Computed values

amorphous InGaO_x (In/Ga = 1/1), O atom (bonded to 2 In and 1 Ga; 3.50 Å from the defect) at interstitial H (charge -1; as a hydroxyl; nearest metals Ga at 2.3 Å, In at 2.6 Å, In at 2.7 Å, Ga at 2.7 Å and Ga at 2.7 Å); HSE06 on r²SCAN geometries (remark: such values missed their lab check; a learned potential made the glass; metals trap two of the electrons, and in HSE06 such forms are almost never as stable as charge +1; includes a lasting rearrangement of the glass); C_Q (e²qQ/h) of ¹⁷O 5.15 MHz
InGaZnO4 (amorphous, quench rate = 3 K/ps), O atom (bonded to 1 In, 1 Ga and 2 Zn; 3.59 Å from the defect) at an O vacancy holding one H (charge -1; as H on metal; the missing O was bonded to 2 Ga and 2 Zn; nearest metals Ga at 1.6 Å, Zn at 1.7 Å, Zn at 2.0 Å, Ga at 2.5 Å and Zn at 3.4 Å); LAK on r²SCAN geometries (remark: such values missed their lab check; a learned potential made the glass; it may ionize in a larger cell; metals trap two of the electrons, and in HSE06 such forms are almost never as stable as charge +1; the sign means little, as η is near 1); C_Q (e²qQ/h) of ¹⁷O -1.65 MHz
amorphous InGaO_x (In/Ga = 1/2), O atom (bonded to 1 In and 2 Ga; 2.22 Å from the defect) at an O vacancy holding one H (charge -1; as H on metal; the missing O was bonded to 2 In and 2 Ga; nearest metals In at 1.8 Å, Ga at 2.0 Å, In at 2.1 Å, Ga at 2.5 Å and Ga at 3.7 Å); HSE06 on r²SCAN geometries (remark: such values missed their lab check; a learned potential made the glass; metals trap two of the electrons, and in HSE06 such forms are almost never as stable as charge +1); C_Q (e²qQ/h) of ¹⁷O 5.45 MHz
amorphous GaZnO_x (Ga/Zn = 2/1), O atom (neighbours Ga at 1.80 Å (which has 4 O), Ga at 1.83 Å (4 O), Zn at 2.22 Å (5 O); 3.14 Å from the defect) at an O vacancy holding one H (charge +1; as H on metal; the missing O was bonded to 3 Ga; nearest metals Ga at 1.8 Å, Ga at 1.9 Å, Ga at 2.8 Å, Ga at 3.5 Å and Ga at 3.7 Å); LAK on r²SCAN geometries (remark: such values missed their lab check; a learned potential made the glass; includes a lasting rearrangement of the glass; the sign means little, as η is near 1); C_Q (e²qQ/h) of ¹⁷O -4.99 MHz; quadrupole asymmetry parameter η 0.85
amorphous InZnO_x (In/Zn = 2/1), O atom (bonded to 4 In at 2.12 to 2.25 Å), defect-free quenched configuration #8; LAK on r²SCAN geometries (remark: such values missed their lab check; a learned potential made the glass); C_Q (e²qQ/h) of ¹⁷O -2.65 MHz
amorphous GaZnO_x (Ga/Zn = 1/5), O atom (bonded to 1 Ga and 3 Zn; 2.75 Å from the defect) at an O vacancy holding one H (charge +1; as H on metal; the missing O was bonded to 2 Ga and 1 Zn; nearest metals Ga at 1.7 Å, Zn at 2.0 Å, Ga at 2.9 Å, Zn at 3.1 Å and Ga at 3.4 Å); HSE06 on r²SCAN geometries (remark: such values missed their lab check; a learned potential made the glass; the sign means little, as η is near 1); C_Q (e²qQ/h) of ¹⁷O 2.21 MHz
amorphous InZnO_x (In/Zn = 1/5), O atom (bonded to 4 Zn; 3.02 Å from the defect) at an O vacancy (charge 0; the missing O was bonded to 1 In and 3 Zn; nearest metals Zn at 1.7 Å, Zn at 1.9 Å, Zn at 2.0 Å, In at 2.6 Å and Zn at 3.1 Å); HSE06 on r²SCAN geometries (remark: such values missed their lab check; a learned potential made the glass; it may ionize in a larger cell); C_Q (e²qQ/h) of ¹⁷O 2.84 MHz
amorphous 3:2:1 indium-gallium-zinc oxide, O atom (bonded to 3 In at 2.11 to 2.15 Å), defect-free quenched configuration #3; LAK on r²SCAN geometries (remark: such values missed their lab check; a learned potential made the glass); C_Q (e²qQ/h) of ¹⁷O 4.59 MHz
amorphous 1:3:6 indium-gallium-zinc oxide, O atom (bonded to 4 Zn at 1.96 to 1.99 Å), defect-free quenched configuration #6; LAK on r²SCAN geometries (remark: such values missed their lab check; a learned potential made the glass; the sign means little, as η is near 1); C_Q (e²qQ/h) of ¹⁷O -1.74 MHz
amorphous In2O3, O atom (bonded to 3 In; 3.30 Å from the defect) at an O vacancy with one H 3.3 Å away (charge -1; as H on metal; the missing O was bonded to 3 In; the metals nearest to the vacant site are In at 1.4 Å, In at 1.9 Å, In at 2.3 Å, In at 3.1 Å and In at 3.8 Å); LAK on r²SCAN geometries (remark: such values missed their lab check; a learned potential made the glass; metals trap two of the electrons, and in HSE06 such forms are almost never as stable as charge +1); C_Q (e²qQ/h) of ¹⁷O 4.49 MHz
amorphous In-Ga-Zn oxide (In:Ga:Zn = 1:4:1), O atom (of a hydroxyl; neighbours Ga at 1.93 Å (which has 4 O), Zn at 1.95 Å (4 O); H at 0.981 Å; 0.98 Å from the defect) at an O vacancy holding two H (charge +2; as one H on metal and a hydroxyl; the missing O was bonded to 2 Ga and 1 Zn; nearest metals Ga at 1.9 Å, Ga at 2.2 Å, Zn at 2.6 Å, Ga at 3.0 Å and Ga at 3.6 Å); LAK on r²SCAN geometries (remark: such values missed their lab check; a learned potential made the glass; the sign means little, as η is near 1); C_Q (e²qQ/h) of ¹⁷O -5.80 MHz; quadrupole asymmetry parameter η 0.95
amorphous In-Ga-Zn oxide (In:Ga:Zn = 4:2:3), O atom (bonded to 1 In, 1 Ga and 1 Zn; 2.76 Å from the defect) at an O vacancy holding two H (charge 0; as two H on metals; the missing O was bonded to 1 In, 1 Ga and 2 Zn; nearest metals Ga at 1.6 Å, Zn at 1.9 Å, In at 2.5 Å, Zn at 2.7 Å and Zn at 3.4 Å); HSE06 on r²SCAN geometries (remark: such values missed their lab check; a learned potential made the glass); C_Q (e²qQ/h) of ¹⁷O 6.44 MHz